Calculated properties

We ran r2SCAN+rVV10 on Tl(0001) on LiNbO3(11−20) (lithium niobate structure) (remark: this method failed a lab check: a work of adhesion's change between two substrates) and found that its work of interfacial separation per unit area is 0.40 J/m^2, its work of adhesion (limited to the metal's work of cohesion) is 0.40 J/m^2 and its wetting angle is 99 deg.